Simulation summary

Formula & Space group & Case & Theory & Remark & Result \\
\hline
AgBC$_{4}$N$_{4}$ (silver tetracyanoborate) & P-43m, cubic & uniaxial ε_[001] = +1.6%, ε$_{⊥}$ = 0 & DD-r2SCANH & doubtful: the step to a band edge, which was taken from another method's bands, may not hold here & calculated smallest direct gap 8.790 eV \\
Ga$_{4}$SbAs$_{3}$ & Cm, monoclinic & -1.5% [001] uniaxial strain & MACE-MPA-0 (machine-learned potential) & - & volume 25 Å³ per atom \\
CsLi$_{2}$Cl$_{3}$ & P-4m2, tetragonal & lattice parameters set to CsLi$_{2}$Br$_{3}$ values & AM05 & - & shear modulus (Hill average) 6.03 GPa; Young's modulus (Hill average) 14.73 GPa; elastic constant C11 22.10 GPa; elastic constant C12 0.06 GPa; elastic constant C13 4.66 GPa \\
Hf$_{5}$FeAg$_{4}$ & P4/mmm, tetragonal & - & rev-vdW-DF2 & doubtful: it includes the strain energy of another functional's geometry & formation energy -0.1 eV per atom \\
YGaSnSi & P4/mmm, tetragonal & - & GGA-PBEsol & - & lowest optical phonon at the zone centre (negative if imaginary) 63.97 cm⁻¹ \\
MgZn3Se4 & Cc & - & BLYP+U+D4 & - & volume 24 Å³ per atom \\
MnCo2Cu4Pt & Fmm2 & - & PBEsol+DMFT & - & largest lasting moment of a d shell in the paramagnet 3.722 μB; largest instantaneous moment of a d shell 3.839 μB \\
LaMnSbO6 & P312 & +1% biaxial strain in the (0001) plane & PBEsol+U & - & largest spin moment on one atom 3.057 μB \\